reaction Ru(EtCp)2* → Ru(EtCp)* + (EtCp)* on Al-terminated RuAl(100) precovered with 6.2 CH3 per nm², 1.61 nm² cell; harmonic transition-state theory on optB88-vdW//rev-vdW-DF2 (remark: the same calculation in rev-vdW-DF2 missed its lab check on clean surfaces' barriers; only an estimate, as no saddle converged; may be too fast, as any rise to the separated fragments isn't counted); log10 of the forward rate coefficient in s⁻¹ at 200 °C -15.5; log10 of the forward rate coefficient in s⁻¹ at 300 °C -10.6; log10 of the forward rate coefficient in s⁻¹ at 400 °C -7.2; base-10 logarithm of the reaction probability per incident gas molecule at 300 °C, if not blocked by the layer -20.6
reaction Ru(C6H6)(chd)* + O* → Ru(cyclo[CCHCHCHCHCH])(chd)* + OH* on Ru(0001) precovered with 7.5 O per nm², 1.59 nm² cell, chd: 1,3-cyclohexadiene; harmonic transition-state theory on RPBE//rev-vdW-DF2 (remark: a lower path, on which other bonds change too, may exist; may be too fast, as any rise to the separated fragments isn't counted); log10 of the forward rate constant in site⁻¹ s⁻¹ at 200 °C and unit coverages 3.3; log10 of the forward rate constant in site⁻¹ s⁻¹ at 300 °C and unit coverages 5.0; log10 of the forward rate constant in site⁻¹ s⁻¹ at 400 °C and unit coverages 6.2
dissociation of adsorbed CH3OH into adsorbed CH3O and H on Cl-precovered Mo(110) (8.9 Cl atoms per nm²), 1.12 nm² cell; harmonic transition-state theory on RPBE//rev-vdW-DF2 (remark: the reactant is unbound in this method, so this means little); log10 of the forward rate coefficient in s⁻¹ at 200 °C -4.9; log10 of the forward rate coefficient in s⁻¹ at 300 °C -2.3; log10 of the forward rate coefficient in s⁻¹ at 400 °C -0.5
TiSi2(111) surface reaction SiH3Cl* → SiH3* + Cl* (C54 structure, Si-terminated slab, 5.9 at./nm² of preadsorbed I), 1.36 nm² cell; harmonic transition-state theory on rev-vdW-DF2 (remark: this method missed its lab check on clean surfaces' barriers; the layer has a lower arrangement that the search missed; the surface itself rearranges; the path may rise further; only an estimate, as no saddle converged); log10 of the forward rate coefficient in s⁻¹ at 200 °C 5.1; log10 of the forward rate coefficient in s⁻¹ at 300 °C 6.1; log10 of the forward rate coefficient in s⁻¹ at 400 °C 6.8; base-10 logarithm of the reaction probability per incident gas molecule at 300 °C, if not blocked by the layer -6.3
step HF* + O* → OH* + F* on the (100) facet of Ir; harmonic transition-state theory on RPBE//rev-vdW-DF2 (remark: no saddle was found on the path); log10 of the forward rate constant in site⁻¹ s⁻¹ at 200 °C and unit coverages 12.0; log10 of the forward rate constant in site⁻¹ s⁻¹ at 300 °C and unit coverages 11.7; log10 of the forward rate constant in site⁻¹ s⁻¹ at 400 °C and unit coverages 11.5
elementary step RhO(CH2CHCHCH2)* + * → RhO* + CH2CHCHCH2* on Rh(100); harmonic transition-state theory on rev-vdW-DF2 (remark: this method missed its lab check on barriers); log10 of the forward rate coefficient in s⁻¹ at 200 °C 8.6; log10 of the forward rate coefficient in s⁻¹ at 300 °C 9.3; log10 of the forward rate coefficient in s⁻¹ at 400 °C 9.9; log10 of the site-normalized backward rate constant in s⁻¹ at unit coverages, 300 °C 9.1
Ni adatom formation via Ni(CH3N(CH3)CH2C(CH3)O)* → Ni* + CH3N(CH3)CH2C(CH3)O* on the Al-terminated (10-11) face of Ni2Al3; harmonic transition-state theory on optB88-vdW//rev-vdW-DF2 (remark: the same calculation in rev-vdW-DF2 missed its lab check on barriers; the saddle has no imaginary mode on a rigid slab; an earlier saddle may be higher); log10 of the forward rate coefficient in s⁻¹ at 200 °C 3.6; log10 of the forward rate coefficient in s⁻¹ at 300 °C 5.0; log10 of the forward rate coefficient in s⁻¹ at 400 °C 6.1
the reaction Al(Me-amd)(C2H5)2* → Al(Me-amd)(C2H5)* + C2H5* on Al/Cu-terminated θ-CuAl2(101), Me-amd: N,N'-dimethylacetamidinate; harmonic transition-state theory on r2SCAN+rVV10//rev-vdW-DF2 (remark: the same calculation in rev-vdW-DF2 missed its lab check on barriers); log10 of the forward rate coefficient in s⁻¹ at 200 °C 10.4; log10 of the forward rate coefficient in s⁻¹ at 300 °C 10.8; log10 of the forward rate coefficient in s⁻¹ at 400 °C 11.0; log10 of the site-normalized backward rate constant in s⁻¹ at unit coverages, 300 °C 5.7; log10 of the reactive sticking coefficient at 300 °C 0.0